Computed values

Ag1 Al2 Cu1 Se4 (Amm2) by PBEsol => ΔHf -0.55 eV atom⁻¹
InTaO4 (C2/m) by PBEsol => ΔHf -2.37 eV atom⁻¹
Ba1 Co1 Mn1 P2 (I4̄m2) by r²SCAN+rVV10 (remark: doubtful: it includes the strain energy of another functional's geometry) => ΔHf -0.85 eV atom⁻¹
Fe7GaAl4 (P-3m1) by PBEsol => ΔHf -0.23 eV atom⁻¹
NbMoSe4 (C2/m) by r2SCAN (remark: doubtful: it includes the strain energy of another functional's geometry) => ΔHf -0.85 eV atom⁻¹
Cl1 Hg1 I3 In2 Pb1 (Cm) by PET-OMat-S+D3(BJ) (machine-learned potential) => ΔHf -0.78 eV atom⁻¹
ordered CsRhSe₁.₅S₀.₅ (Cm) by PBEsol => ΔHf -0.73 eV atom⁻¹
Fe4CoNi3B4 (Amm2) by r2SCAN (remark: doubtful: it includes the strain energy of another functional's geometry) => ΔHf -0.22 eV atom⁻¹